According to r2SCAN, with independent particles, monoclinic Ta$_2$W$_3$Si$_{10}$ (#12) has an optical constant k of the film at 365 nm of 2.61 and an index of refraction of the film at 365 nm of 4.27.

At the r2SCAN with the gap of HSE06, with independent particles level, orthorhombic ScHf$_2$Pt$_3$SnGeBi (#44) shows an optical constant k of the film at 365 nm of 2.81 and an index of refraction of the film at 365 nm of 3.68.

According to r2SCAN, with independent particles, cubic In$_3$SeS$_3$ (#217) has an optical constant k of the film at 365 nm of 1.21 and an index of refraction of the film at 365 nm of 3.62.

According to r2SCAN with the gap of HSE06, with independent particles, trigonal LaY$_2$Pt$_3$Sb$_3$ (#156) has an optical constant k of the film at 365 nm of 2.12 and an index of refraction of the film at 365 nm of 2.56.

According to r2SCAN+rVV10, with independent particles, orthorhombic TaAsSe (#71) has an optical constant k of the film at 365 nm of 2.41 and an index of refraction of the film at 365 nm of 3.52.

According to r2SCAN, with independent particles, tetragonal LaAg$_8$Al$_4$ (#139) has an optical constant k of the film at 365 nm of 2.54 and an index of refraction of the film at 365 nm of 1.83.

At the r2SCAN+rVV10 with the gap of HSE06, with independent particles level, rhombohedral Rh$_2$Si$_3$Se$_3$ (#148) shows an optical constant k of the film at 365 nm of 2.18 and an index of refraction of the film at 365 nm of 4.49.

At the r2SCAN+rVV10, with independent particles level, trigonal AgIr$_2$Te$_4$ (#164) shows an optical constant k of the film at 365 nm of 2.15 and an index of refraction of the film at 365 nm of 2.23.

At the r2SCAN+U with the gap of HSE06, with independent particles level, orthorhombic CaNi$_2$O$_3$(O$_2$) (#59) shows an optical constant k of the film at 365 nm of 0.76 and an index of refraction of the film at 365 nm of 2.14.

According to r2SCAN+rVV10, with independent particles, orthorhombic La$_2$Te$_5$ (#63) has an optical constant k of the film at 365 nm of 1.54 and an index of refraction of the film at 365 nm of 2.91.

According to r2SCAN, with independent particles, D022 TaPt$_3$ has an optical constant k of the film at 365 nm of 4.11 and an index of refraction of the film at 365 nm of 4.54.

According to r2SCAN, with independent particles, monoclinic ordered Hf$_2$Ni$_2$GaSb$_{0.5}$As$_{0.5}$ (#6) has an optical constant k of the film at 365 nm of 2.27 and an index of refraction of the film at 365 nm of 2.72.

At the r2SCAN, with independent particles level, trigonal CaAl$_2$Si$_2$ (#164) shows an optical constant k of the film at 365 nm of 3.19 and an index of refraction of the film at 365 nm of 3.62.

According to r2SCAN, with independent particles, cubic Sc$_3$Ir$_4$In (#229) has an optical constant k of the film at 365 nm of 1.64 and an index of refraction of the film at 365 nm of 2.99.

At the r2SCAN, with independent particles level, orthorhombic TaNiB (#62) shows an optical constant k of the film at 365 nm of 2.59 and an index of refraction of the film at 365 nm of 3.01.

According to r2SCAN with the gap of HSE06, with independent particles, trigonal ordered MgHf$_{1.5}$Ti$_{0.5}$CoNi$_2$Sb$_3$ (#156) has an optical constant k of the film at 365 nm of 2.50 and an index of refraction of the film at 365 nm of 3.65.

According to r2SCAN, with independent particles, AlB2-type NbB$_2$ (#191) has an optical constant k of the film at 365 nm of 1.83 and an index of refraction of the film at 365 nm of 1.79.

According to r2SCAN+U, with independent particles, hexagonal Ti$_2$NbO$_3$ (#189) has an optical constant k of the film at 365 nm of 2.61 and an index of refraction of the film at 365 nm of 2.14.

According to r2SCAN, with independent particles, ScIr3B (P4/mbm) has an optical constant k of the film at 365 nm of 2.96 and an index of refraction of the film at 365 nm of 2.80.

At the r2SCAN, with independent particles level, B1 ScSe shows an optical constant k of the film at 365 nm of 0.47 and an index of refraction of the film at 365 nm of 2.24.

At the r2SCAN, with independent particles level, orthorhombic W$_{23}$Si$_{44}$Bi$_8$As$_2$ (#47) shows an optical constant k of the film at 365 nm of 2.34 and an index of refraction of the film at 365 nm of 3.73.

At the r2SCAN with the gap of HSE06, with independent particles level, rhombohedral NaPb$_2$LaSnSe$_5$ (#160) shows an optical constant k of the film at 365 nm of 2.37 and an index of refraction of the film at 365 nm of 4.00.

At the r2SCAN with the gap of HSE06, with independent particles level, monoclinic HgGe$_5$Si$_2$SbAs (#5) shows an optical constant k of the film at 365 nm of 1.86 and an index of refraction of the film at 365 nm of 3.87.

According to r2SCAN with the gap of HSE06, with independent particles, InN has an optical constant k of the film at 365 nm of 0.48 and an index of refraction of the film at 365 nm of 2.46.

According to r2SCAN, with independent particles, monoclinic NbAs$_2$ (#12) has an optical constant k of the film at 365 nm of 2.68 and an index of refraction of the film at 365 nm of 3.88.

According to r2SCAN, with independent particles, hexagonal Ti$_2$AlN (#194) has an optical constant k of the film at 365 nm of 2.26 and an index of refraction of the film at 365 nm of 2.26.

At the r2SCAN with the gap of HSE06, with independent particles level, Bi2SnS4 (Pnma) shows an optical constant k of the film at 365 nm of 2.44 and an index of refraction of the film at 365 nm of 4.08.

According to r2SCAN, with independent particles, rhombohedral YBi$_6$S$_4$ (#166) has an optical constant k of the film at 365 nm of 2.44 and an index of refraction of the film at 365 nm of 3.38.

At the r2SCAN, with independent particles level, tetragonal W$_2$AlSi$_3$ (#99) shows an optical constant k of the film at 365 nm of 1.76 and an index of refraction of the film at 365 nm of 4.12.

At the r2SCAN, with independent particles level, cubic Pt$_3$Ga$_3$Si$_4$ (#229) shows an optical constant k of the film at 365 nm of 3.32 and an index of refraction of the film at 365 nm of 3.61.

According to r2SCAN, with independent particles, tetragonal Zr$_2$OsIrSb$_2$ (#115) has an optical constant k of the film at 365 nm of 2.67 and an index of refraction of the film at 365 nm of 3.84.

At the r2SCAN with the gap of HSE06, with independent particles level, Hf3CoRh2Bi3 (Imm2) shows an optical constant k of the film at 365 nm of 2.69 and an index of refraction of the film at 365 nm of 4.14.